First-principles data

Rh2InSi (Cmcm); DFT-r2SCAN; Rh 4d projected DOS at the Fermi level (states/eV per Rh atom) 0.35; In 5s projected DOS at the Fermi level (states/eV per In atom) 0.021; In 5p projected DOS at the Fermi level (states/eV per In atom) 0.19; Si 3p projected DOS at the Fermi level (states/eV per Si atom) 0.17
Na3CoIn3O8 (R-3m); r2SCAN+U; opposite-spin valence band edge below the VBM 0.11 eV; spin splitting between the conduction band edges 0.50 eV
Ga₂Rh (Pnma); DFT-r2SCAN; shear modulus 78.4 GPa; Young's modulus of elasticity 198 GPa; Poisson ratio 0.27; D_calc 9.00 g/cm³; bulk modulus 138 GPa; universal anisotropy index A^U 0.31
K2BaCeO4 (P2/m); DFT-r2SCAN; valence-band hole effective mass at an angle of 13° to a 1.3 m_e; hole effective mass at 13° from the c* axis 13 m_e; hole effective mass along the b axis 22 m_e
InLaSn₆ (P4/mmm); DFT-r2SCAN; single-crystal elastic constant C11 62.6 GPa; single-crystal elastic constant C12 55.3 GPa; single-crystal elastic constant C13 43.4 GPa; single-crystal elastic constant C33 75.9 GPa; single-crystal elastic constant C44 18.7 GPa; single-crystal elastic constant C66 26.0 GPa
Al₄C₅Ta₂ (R3̄m); DFT-r2SCAN; absorption cross section per particle volume (C_abs/V) for a small sphere immersed in water, 400 to 700 nm 10 μm²/μm³; absorption cross section per particle volume (C_abs/V) for a small sphere immersed in water, 700 to 1350 nm 12 μm²/μm³
SrRuSbO6 (P312); r2SCAN shifted to the HSE06 gap; n∞ 2.11; electronic contribution to the dielectric constant 4.44; 589 nm refractive index 2.23; static electronic birefringence 0.197; Δn at 589 nm 0.274; optical absorption edge at 1 μm⁻¹ (direct transitions only) 2.69 eV
Al₄In₂La₃ (C2/m); DFT-r2SCAN; Vzz(In) 1.94 ×10²¹ V/m²; asymmetry parameter η of the In EFG tensor 0.32; magnitude of the In quadrupole coupling constant 36.2 MHz; highest In NQR frequency 5.98 MHz